compound  symmetry  case  theory  remark  specific surface energy [J/m²]
LiSrVF6  P-31c  (10-10) surface  r²SCAN  -  0.47
trigonal InSn<sub>2</sub>Te<sub>3</sub> (indium tin telluride)  #164  (10-10)-oriented surface  r2SCAN+rVV10  -  0.41
orthorhombic Sc<sub>4</sub>ZrN<sub>5</sub> (scandium zirconium nitride)  #71  (0 1 0)-oriented surface  r²SCAN  -  1.44
monoclinic Mg<sub>2</sub>PSb<sub>3</sub>Si<sub>2</sub>  #5  (1 0 -1)-oriented surface  r²SCAN  may be polar  0.67
TaIr8  I4/mmm  (301) surface  r²SCAN  -  2.59
As4Te3Se3  R3m  (11-20) surface  r2SCAN+D4  -  0.42
monoclinic AgMg<sub>2</sub>InSe<sub>4</sub> (silver magnesium indium selenide)  #8  (3 1 -3)-oriented surface  r2SCAN+rVV10  -  0.54
rhombohedral Ge<sub>5</sub>Te<sub>6</sub>  #166  (01-18)-oriented surface  r2SCAN+D4  perhaps lowered by a distortion  0.29